DFT results

[r2SCAN+rVV10] (001) surface of α-PbO2-type (Pbcn) GeO2, Δμ(H2O) of -1.0 eV w.r.t. an isolated water molecule at 0 K, minimum-energy termination located (remark: not checked against measurements): θ_H2O = 10.9 H2O per nm²